Formula, Method, Remark, Reaction energy for separately adsorbed reactants and products [eV]
CHCHCC(a) → C2H2(a) + C2(a) on the molybdenum (321) surface, rev-vdW-DF2, not checked against measurements, -0.56
CH2CHCH2O* → CH2CHCH2* + O* on Ru(0001), optB88-vdW//rev-vdW-DF2, not checked against measurements, -0.90